DFT results

* (101) face of α-cristobalite (SiO2) bearing 4.9 single silanols (≡Si–OH) per square nanometre, reaction O-SiH2(NEt2)* + NH2 → O-SiH2(NEtCHMe)* + NH3 (hydrogen abstraction by a radical; following O-H* + SiH2(NEt2)2 → O-SiH2(NEt2)* + HNEt2; the grafted Si is bonded to one O of the surface), 1.63 nm² cell: transition-state theory on r2SCAN+rVV10 (remark: not checked against measurements; depends by tenths of an eV on whether the radical is hydrogen-bonded; depends on whether the radical takes a hydrogen bond) log10(k/s⁻¹) from the adsorbed state at 300 °C 11.4, log10(k/s⁻¹) from the adsorbed state at 400 °C 11.7
* fluorinated In2O3(111) surface of the bixbyite phase at a F coverage of 3.4 nm⁻², ligand transfer F* + SnCl4 → Cl* + SnFCl3, which hands Cl to a top In atom (originally bonded to 3 O and 3 F), 1.78 nm² cell: transition-state theory on ωB97M-V//r2SCAN+rVV10 (remark: r2SCAN+rVV10 missed its lab check on barriers; a higher saddle may lie on the way; the barrier may be largely the molecule's release from another site; the products lie above the transition state; the reagent may bind far more strongly at the surface's O) log10(k/s⁻¹) from the adsorbed state at 150 °C -2.7, log10(k/s⁻¹) from the adsorbed state at 250 °C 0.4, log10(k/s⁻¹) from the adsorbed state at 350 °C 2.5
* amorphous Si2N2O with 1.7 NH2, 3.4 OH and 3.4 NH per nm², reaction NH2* + H2S → SH* + NH3 (surface group's replacement), 1.18 nm² cell: transition-state theory on rev-vdW-DF2//r2SCAN+rVV10 (remark: not checked against measurements; a higher saddle may lie on the way; its edge-sharing tetrahedra may be unusually reactive; one patch of a glass that a learned potential made) log10(k/s⁻¹) from the adsorbed state at 300 °C 6.3, log10(k/s⁻¹) from the adsorbed state at 400 °C 7.0
* hydroxylated rutile SnO2(110) with 4.7 terminal and 4.7 bridging OH groups per nm², reaction O-H* + SiH3(NiPr2) → O-SiH3* + HNiPr2 (first ligand exchange), 1.29 nm² cell: transition-state theory on HSE06-D3(BJ)//r2SCAN+rVV10 (remark: r2SCAN+rVV10 missed its lab check on barriers; a higher saddle may lie on the way; a lower path may exist; other bonds change too; sensitive to the slab's thickness) log10(k/s⁻¹) from the adsorbed state at 100 °C 10.4, log10(k/s⁻¹) from the adsorbed state at 200 °C 10.8, log10(k/s⁻¹) from the adsorbed state at 300 °C 11.1, log10(k/s⁻¹) from the adsorbed state at 400 °C 11.3
* otherwise H-covered Ge(110), reaction F* + H* → HF(g) (recombinative desorption) at two bonded surface atoms (Ge-F and Ge-H), 1.36 nm² cell: transition-state theory on r2SCAN+rVV10 (remark: this method missed its lab check on barriers) log10 of the rate constant in s⁻¹ at 300 °C -4.7, log10 of the rate constant in s⁻¹ at 400 °C -2.0, log10 of the rate constant in s⁻¹ at 500 °C -0.1
* hydroxylated α-Al2O3 (0001) with a bridging OH density of 15.3 nm⁻², reaction O-H* + AlH3(NMe3) → O-AlH2(NMe3)* + H2 (first ligand exchange), 1.37 nm² cell: transition-state theory on rev-vdW-DF2//r2SCAN+rVV10 (remark: r2SCAN+rVV10 missed its lab check on barriers; a higher saddle may lie on the way) log10(k/s⁻¹) from the adsorbed state at 100 °C 5.0, log10(k/s⁻¹) from the adsorbed state at 200 °C 6.6, log10(k/s⁻¹) from the adsorbed state at 300 °C 7.7, log10(k/s⁻¹) from the adsorbed state at 400 °C 8.4
* β-phase Si3N4(0001) at coverages of 6.0 NH2 nm⁻² and 6.0 NH nm⁻², reaction N-Ti(NH2)(NMe2)2* + NH3 → N-Ti(NH2)2(NMe2)* + HNMe2 (co-reactant's ligand exchange; following N-H* + Ti(NMe2)4 → N-Ti(NMe2)3* + HNMe2 and then N-Ti(NMe2)3* + NH3 → N-Ti(NH2)(NMe2)2* + HNMe2; the grafted Ti is bonded to one NH of the surface), 1.50 nm² cell: transition-state theory on HSE06-D3(BJ)//r2SCAN+rVV10 with a ωB97M-V cluster correction (remark: r2SCAN+rVV10 missed its lab check on barriers) log10(k/s⁻¹) from the adsorbed state at 300 °C 3.7, log10(k/s⁻¹) from the adsorbed state at 400 °C 4.9
* otherwise H-terminated Si(001)-(2×1) with rebonded SB steps, reaction SiH3CH3(g) → SiH3* + CH3* (dissociative adsorption) at the two atoms of the upper terrace's last dimer (bare Si and bare Si), 4.73 nm² cell: transition-state theory on HSE06-D3(BJ)//r2SCAN+rVV10 with a ωB97M-V cluster correction (remark: r2SCAN+rVV10 missed its lab check on barriers; a bare dimer is flat rather than buckled in some state) log10(k/s⁻¹) from the adsorbed state at 800 °C 6.1, log10(k/s⁻¹) from the adsorbed state at 1000 °C 7.1
* H-covered AlN(0001), reaction AlCH3(g) + H* → AlH(CH3)* (insertion in a surface bond) at a surface Al atom, H on three top atoms in four, 1.00 nm² cell: transition-state theory on rev-vdW-DF2//r2SCAN+rVV10 (remark: not checked against measurements) log10(k/s⁻¹) from the adsorbed state at 1100 °C 8.3, log10(k/s⁻¹) from the adsorbed state at 1350 °C 9.0, log10(k/s⁻¹) from the adsorbed state at 1600 °C 9.6
* hydroxylated wurtzite ZnO(10-10), with 3.0 terminal OH, 3.0 bridging OH and 3.0 H2O per nm², etch step *Zn + *OH + HF(g) → *Zn-F + H2O(g) (HF turning OH into H2O), 1.34 nm² cell: transition-state theory on RPBE//r2SCAN+rVV10 (remark: not checked against measurements) log10(k/s⁻¹) for barrier crossing from the adsorbed state at 25 °C 7.5, log10(k/s⁻¹) for barrier crossing from the adsorbed state at 250 °C 9.7, log10(k/s⁻¹) for barrier crossing from the adsorbed state at 600 °C 10.8
* clean monoclinic HfO2(-111), reaction GaEt3 → GaEt2* + Et* (dissociative adsorption), 1.31 nm² cell: transition-state theory on r2SCAN+rVV10 (remark: this method missed its lab check on barriers; a lower path may exist) log10(k/s⁻¹) from the adsorbed state at 100 °C 6.3, log10(k/s⁻¹) from the adsorbed state at 200 °C 7.8, log10(k/s⁻¹) from the adsorbed state at 300 °C 8.7, log10(k/s⁻¹) from the adsorbed state at 400 °C 9.4
* bare rutile TiO2(110), reaction ZnEt2 → ZnEt* + Et* (dissociative adsorption), 1.15 nm² cell: transition-state theory on r2SCAN+rVV10 (remark: this method missed its lab check on barriers; sensitive to the slab's thickness) log10(k/s⁻¹) from the adsorbed state at 100 °C 8.9, log10(k/s⁻¹) from the adsorbed state at 200 °C 9.7, log10(k/s⁻¹) from the adsorbed state at 300 °C 10.2, log10(k/s⁻¹) from the adsorbed state at 400 °C 10.5
* Si0.5Ge0.5(100)-(2×1):H surface (one H per dimer atom), reaction Si-H* + MgCp2 → Si-Mg(C5H5)* + CpH (ligand exchange on a hydrogen-ended surface), 1.22 nm² cell: transition-state theory on ωB97M-V//r2SCAN+rVV10 (remark: not checked against measurements; one random arrangement of the alloy) log10(k/s⁻¹) from the adsorbed state at 100 °C -8.3, log10(k/s⁻¹) from the adsorbed state at 200 °C -3.8, log10(k/s⁻¹) from the adsorbed state at 300 °C -0.9, log10(k/s⁻¹) from the adsorbed state at 400 °C 1.2
* pristine Au(111) surface, reaction CoCp(CO)2 → Co(C5H5)(CO)* + CO* (dissociative adsorption), 1.16 nm² cell: transition-state theory on rev-vdW-DF2//r2SCAN+rVV10 (remark: r2SCAN+rVV10 missed its lab check on barriers) log10(k/s⁻¹) from the adsorbed state at 300 °C 6.6, log10(k/s⁻¹) from the adsorbed state at 400 °C 7.7
* (110) facet of ZnF2, ligand transfer F* + HCOOH → HCOO* + HF, which hands HCOO to a top Zn atom (originally bonded to 5 F), 1.65 nm² cell: transition-state theory on HSE06-D3(BJ)//r2SCAN+rVV10 (remark: r2SCAN+rVV10 missed its lab check on barriers; the products lie above the transition state) log10(k/s⁻¹) from the adsorbed state at 150 °C 1.2, log10(k/s⁻¹) from the adsorbed state at 250 °C 3.2, log10(k/s⁻¹) from the adsorbed state at 350 °C 4.6
* Ta(110) with a terrace F density of 3.3 per nm², etch step *TaF2 + *F → TaF3(g) (the Ta is an adatom, and takes F from the terrace), 1.23 nm² cell: transition-state theory on rev-vdW-DF2//r2SCAN+rVV10 (remark: not checked against measurements; the products lie above the transition state) log10 of the rate constant for crossing the barrier (in s⁻¹) at 25 °C -4.0, log10 of the rate constant for crossing the barrier (in s⁻¹) at 250 °C 3.2, log10 of the rate constant for crossing the barrier (in s⁻¹) at 600 °C 7.0